According to GGA-PBEsol, the (10-10) surface of Nb4Mn6CoSi (space group P-3m1) (no spin) has a surface energy of 3.41 J/m².
At the r²SCAN+rVV10 level, SnSiF (space group C2/m) shows a magnetic moment of 0.00 μB per atom.
At the r2SCAN meta-GGA level, the (012) surface of MnPd2Zn (space group Pmma) shows a work function of 4.56 eV.
According to r2SCAN meta-GGA, GaZnCo<sub>2</sub> (space group I4/mmm) has a volume of 11.7 Å³ per atom.
At the r²SCAN+rVV10 level, ScPdTe<sub>3</sub> (space group C2/m) shows a formation energy of -0.83 eV per atom.
According to r2SCAN meta-GGA, La3MoO6 (space group C2/m) has a formation energy of -3.23 eV per atom.
At the PBEsol+DMFT at 600 K with a fixed double counting, paramagnetic level, NiPd6Ga (space group P4/mmm) (double counting: fixed, bands: pbesol, kelvin: 600) shows a paramagnet's gap by DMFT of 0.0 eV, a mass enhancement by DMFT of 1.35, an electronic heat capacity coefficient γ by DMFT, per formula unit of 26.2 mJ/(mol K²), a paramagnet's largest lasting local moment along one axis by DMFT of 0.54 μB and a largest instantaneous local moment along one axis by DMFT of 1.06 μB.
According to r2SCAN meta-GGA, Sr8Fe3Ga4CrP4O12 (space group P-42m) (remark: the magnetic order is undecided) has a largest atomic moment of 2.73 μB, a magnetisation of 0.00 T and a size of the spin polarisation at Fermi level of 80 %.
According to G0W0 from r²SCAN (with r²SCAN's spin-orbit coupling added), PbF<sub>2</sub> (space group P4<sub>2</sub>/mnm) has a calculated least direct gap by G0W0 with spin-orbit coupling of 5.86 eV and a calculated excess of the least direct gap over the band gap by G0W0 with spin-orbit coupling of 0.08 eV.
According to r2SCAN meta-GGA, Co<sub>4</sub>Si<sub>3</sub> (space group P2<sub>1</sub>) has a volume of 10.6 Å³ per atom.
At the r²SCAN+rVV10 level, V<sub>2</sub>BaOTe<sub>2</sub> (space group P4/mmm) shows a formation energy of -1.55 eV per atom.
At the r2SCAN meta-GGA level, RhV (space group I4<sub>1</sub>/amd) (remark: the magnetic order is undecided) shows a largest atomic moment of 0.71 μB, a magnetisation of 0.00 T, a size of the spin polarisation at Fermi level of 0.00 % and a lead of parallel spins over the best other order of -4 meV per magnetic atom.
At the r2SCAN meta-GGA level, Fe4NiRh (space group P4/mmm) shows a formation energy of -0.10 eV per atom.
According to r²SCAN+rVV10, the CdAgTeI(11-20) surface (space group P3m1) has an ionization energy of 5.71 eV.
At the r2SCAN meta-GGA level, the Cu<sub>2</sub>Ge<sub>3</sub>O<sub>8</sub>(111) surface (space group C2/m) shows a surface energy of 0.81 J/m².
At the r2SCAN meta-GGA level, Sr<sub>5</sub>GeAs<sub>2</sub> (space group I4/mmm) shows a density of 3.44 g/cm³, an energy above competing phases of 305 meV/atom, a cohesive energy of 3.10 eV/atom and a states at Fermi level of 0.98 per eV per atom.
According to r2SCAN meta-GGA, Au<sub>6</sub>AgBa<sub>2</sub> (space group I4/mmm) has a magnetic moment of 0.00 μB per atom.
At the r²SCAN+U level, Mg3Ni2Mn3O8 (space group C222) shows a bulk modulus of 174 GPa.
At the r²SCAN+rVV10 level, InSbSiSe<sub>5</sub> (space group P2<sub>1</sub>/c) shows a magnetic moment of 0.00 μB per atom.
At the r²SCAN+U level, SrNiSe<sub>2</sub>O<sub>8</sub> (space group R-3) shows a volume of 12.7 Å³ per atom.
According to r2SCAN meta-GGA, Mo<sub>3</sub>GaN<sub>5</sub> (space group P2<sub>1</sub>/m) has a magnetic moment of 0.00 μB per atom.
At the r2SCAN meta-GGA level, TaHf<sub>2</sub>C<sub>3</sub> (space group P6<sub>3</sub>/mmc) shows a magnetic moment of 0.00 μB per atom.
At the r²SCAN+rVV10 level, MnTiTe2 (space group Pmna) shows a magnetic moment of 0.00 μB per atom.
According to r2SCAN meta-GGA, K<sub>3</sub>Cl<sub>3</sub>O<sub>8</sub> (space group P3m1) (spin-paired calculation) has a density of 2.29 g/cm³ and a cohesive energy of 2.99 eV/atom.